First-principles data

## Al6P2AsSb3 in P3m1, on the lattice of Ga6P2AsSb3
HSE06 results
computed band gap Eg: 0.96 eV